Q: What does r2SCAN+rVV10 give for single Hf atom on freestanding GaS monolayer with one S vacancy in the top S layer (remark: not checked against measurements; assumes that the spin changes freely; leaving the opening costs more; a lower state that displaces an atom of the sheet isn't counted)?
A: The ΔE‡ for passage through the sheet from the most stable site is 2.78 eV.

Task: estimate the r2SCAN+rVV10 result for one Re atom on suspended single-layer 1H-WS$_2$ with two adjacent S2 double vacancies, each an empty column (remark: not checked against measurements; leaving the opening costs more; at its deepest site the atom has taken the place of one W, which it pushed off).
Answer: ΔE‡ for passage through the sheet from the most stable site 1.80 eV

Q: What does RPBE on r2SCAN+rVV10 geometries give for single Zr atom on free-standing monolayer 1H-MoSe$_2$ with one Se of the top layer substituted by O (remark: not checked against measurements; the top is a crossing of two electronic states; the highest hop lies on one face, not in the crossing; a lower state that displaces an atom of the sheet isn't counted)?
A: The ΔE‡ for passage through the sheet from the most stable site is 1.63 eV.

Q: What does RPBE on r2SCAN+rVV10 geometries give for single W atom on freestanding pristine monolayer 1T-PtSe$_2$ (remark: not checked against measurements; at its deepest site the atom has taken the place of one Pt, which it pushed off)?
A: The ΔE‡ for passage through the sheet from the most stable site is 1.01 eV.

Q: What does rev-vdW-DF2 on r2SCAN+rVV10 geometries give for single Re atom on freestanding GaS monolayer with one S vacancy in the top S layer (remark: not checked against measurements; the top is a crossing of two electronic states; the highest hop lies on one face, not in the crossing; leaving the opening costs more)?
A: The ΔE‡ for passage through the sheet from the most stable site is 5.87 eV.

Task: estimate the RPBE on r2SCAN+rVV10 geometries result for Al single atom + V_S(top) + V_S(bottom), nearest pair, in free-standing 1T-SnS$_2$ monolayer (remark: not checked against measurements; a lower state that displaces an atom of the sheet isn't counted).
Answer: ΔE‡ for passage through the sheet from the most stable site 1.44 eV